Computed values

* β-Si₃N₄(0001) covered with OH (6.0 nm⁻²) and NH (6.0 nm⁻²), recoil ejection of NH from the surface, NH with 2 N-Si bonds to the surface given 11.47 eV of translational energy straight out along the normal, its N starting 1.35 Å under the highest atom, single run in a 1.50 nm² cell at 0 K: r2SCAN molecular dynamics net potential-energy increase ΔEp after 4.56 fs 1.93 eV, net potential-energy increase ΔEp after 9.79 fs 4.67 eV, net potential-energy increase ΔEp after 16.07 fs 6.38 eV, net potential-energy increase ΔEp after 22.98 fs 7.61 eV, net potential-energy increase ΔEp after 33.28 fs 8.26 eV, net potential-energy increase ΔEp after 45.3 fs 9.66 eV
* aqueous half-reaction [MoOCl(OH)3(H2O)]⁻ + e⁻ ⇌ [MoCl(OH)5]²⁻: ωB97M-V/SMD//B3LYP-D4 with no outer waters and a literature proton hydration energy (remark: this method missed its lab check; the method's mean absolute error on like measurements is 0.49 V) standard half-cell reduction potential versus SHE -0.95 V